r2SCAN predicts that In8Ga6MoSiF32 (C2/m) has a density of 4.48 g/cm³, an energy above competing phases of 91 meV/atom and a cohesive energy of 4.06 eV/atom.